Simulation summary

α-cristobalite SiO2(101) with 4.9 single silanols per nm², O atom (in Cl3H3HfO4Ta; bonded to Ta and Hf; accepting an H bond from O) of the adsorbed product of the step Ta-O-H* + HfCl4 → Ta-O-HfCl3* + HCl (earlier: TaCl5 binds at O-H and loses Cl as HCl, then H2O replaces the grafted group's Cl with OH, releasing HCl (four times)), coverage 0.61 per nm² by r2SCAN+rVV10 (remark: the product may have lower forms) => bond length d(O-Ta) 1.91 Å, bond length d(O-Hf) 2.00 Å, acceptor···H separation in the H bond accepted from O–H 1.86 Å, z − z(top heavy atom of the adsorbate-free surface) 1.4 Å